{"formula": "SiH2Cl2 adsorbed on fluorinated bixbyite In2O3(111), with 3.4 bridging F per nm²", "case": "coverage 0.56 per nm², intact", "xc": "r²SCAN+rVV10", "remark": "partly dissociated, with a bond stretched by over 18%; at best metastable, as a reacted form is lower in r2SCAN+rVV10; a bond of the surface opens", "shortest interfacial Cl-In bond, adsorbate Cl to substrate In [Å]": 2.56, "shortest interfacial Si-F bond, adsorbate Si to substrate F [Å]": 1.62, "largest change in Si–Cl bond distance upon adsorption [Å]": 0.444, "largest change in Si–H bond distance upon adsorption [Å]": -0.012}
{"formula": "HCl adsorbed on bare InP(110)", "case": "coverage 0.68 per nm², intact", "xc": "r²SCAN+rVV10", "remark": "at best metastable, as a reacted form is lower in r2SCAN+rVV10", "shortest interfacial Cl-In bond, adsorbate Cl to substrate In [Å]": 2.94, "largest change in Cl–H bond distance upon adsorption [Å]": 0.009}
{"formula": "MoO2Cl2 adsorbate on a clean amorphous InGaZnO4 substrate", "case": "adsorbed without dissociation, 0.86/nm²", "xc": "r²SCAN+rVV10", "remark": "partly dissociated, with a bond stretched by over 18%; one small patch, and a learned potential made the glass; at best metastable, as a reacted form is lower in r2SCAN+rVV10", "shortest interfacial Cl-In bond, adsorbate Cl to substrate In [Å]": 2.54, "shortest interfacial Mo-O bond, adsorbate Mo to substrate O [Å]": 1.93, "shortest interfacial Cl-Zn bond, adsorbate Cl to substrate Zn [Å]": 2.34, "shortest interfacial O-Ga bond, adsorbate O to substrate Ga [Å]": 2.21, "largest change in Mo–Cl bond distance upon adsorption [Å]": 0.409, "largest change in Mo–O bond distance upon adsorption [Å]": 0.051}